Simulation summary

[G0W0 with spin-orbit coupling] hexagonal Sr4Nb2O9 (P6_3/m): calculated bandgap = 6.29 eV
[r2SCAN with the gap of HSE06, with independent particles] orthorhombic Li3VO4 (lithium orthovanadate) (Pmn2_1): largest principal refractive index at 1550 nm = 1.86
[an optimally tuned hybrid (PBE-based, with a spin-orbit correction)] Ruddlesden-Popper barium orthostannate: offset of the lowest direct gap above the band gap, calculated with the optimally tuned hybrid = 0.32 eV
[r²SCAN] cubic V (vanadium) (Im-3m): shear modulus = 30 GPa, E = 86 GPa [measured: shear modulus = 46.7 GPa (A2), Young's modulus = 125 GPa]
[r2SCAN+rVV10] Ga2Ge2O7 (C2/c): calculated bandgap = 3.60 eV
[r2SCAN with the gap of HSE06, with independent particles] monoclinic Zn3SeS2 (Cc): largest principal refractive index at 532 nm = 2.49
[r2SCAN+U] triclinic Cr8O21 (P-1): mean atomic volume = 14.0 A^3/atom
[r²SCAN] monoclinic Ca2HoMoO6 (P2_1/c) (remark: 4f moments left out; the magnetic order is undecided): magnetic moment per atom = 0.10 Bohr magnetons per atom
[r²SCAN] tetragonal TiWCu(110) surface (P4/nmm): vacuum work function = 4.71 eV
[r²SCAN] orthorhombic HfZr2N4(101) surface (Pnma): E_surf = 1.75 J/m2
[r²SCAN] orthorhombic Cs3SCl (Pnma): formation energy per atom = -1.56 eV per atom
[r²SCAN] CaMoN3 (C2/m), (20-1) surface: E_surf = 1.03 J/m2